According to SOGGA, cubic C1 Ru3 Ti1 (No. 221) has a formation energy of -0.26 eV/atom.